rock-salt YN in Fm-3m by PBEsol -> energy of formation -1.9 eV/atom; vs experiment: formation enthalpy -71.5 kcal/mol, or -1.55 eV/atom (fcc, 298 K)
K$_{2}$TeCl$_{3}$I$_{3}$ in R3m by PET-OMat-S (machine-learned potential) -> energy of formation -1.1 eV/atom
NaBiTi$_{2}$O$_{6}$ in P4mm by rSCAN (remark: doubtful: it includes the strain energy of another functional's geometry) -> energy of formation -2.6 eV/atom
GaSc$_{3}$O$_{6}$ in R3 by PBEsol -> energy of formation -3.2 eV/atom
tetragonal TlS in I4/mcm by PET-OMAD-S (machine-learned potential) -> energy of formation -0.2 eV/atom; vs experiment: formation enthalpy -52.72 kJ/mol (298 K)
NiAg9 in P-6m2 by PBEsol -> energy of formation 0.1 eV/atom
AuSbSe$_{2}$ in P3m1 by PBEsol -> energy of formation 0.1 eV/atom
ordered Sn$_{0.5}$Si$_{0.5}$O$_{2}$ in Cmmm by r2SCAN+rVV10 (remark: doubtful: it includes the strain energy of another functional's geometry) -> energy of formation -2.4 eV/atom
Li2TaNbO6 in Pmm2 by PBE (remark: doubtful: it includes the strain energy of another functional's geometry) -> energy of formation -2.6 eV/atom
CoIrNi$_{2}$CuAl$_{5}$ in Pm by PBE (remark: doubtful: it includes the strain energy of another functional's geometry) -> energy of formation -0.6 eV/atom
FeCo9 in Amm2 by LDA (remark: doubtful: it includes the strain energy of another functional's geometry) -> energy of formation 0.1 eV/atom
NaInGeF$_{6}$ in F$\bar{4}$3m by PBE -> energy of formation -2.4 eV/atom
ordered Mo$_{0.25}$W$_{0.75}$S$_{2}$ in Imm2 by r2SCAN+rVV10 (remark: doubtful: it includes the strain energy of another functional's geometry) -> energy of formation -1.0 eV/atom
CaPd$_{2}$Cd in Fm$\bar{3}$m by PBEsol -> energy of formation -0.5 eV/atom
ZrTaC$_{2}$ in P4/mmm by PBE -> energy of formation -0.8 eV/atom
Sb$_{2}$SeTe$_{2}$ in C2/m by PBE+D3(BJ)+SOC (remark: doubtful: it includes the strain energy of another functional's geometry) -> energy of formation -0.1 eV/atom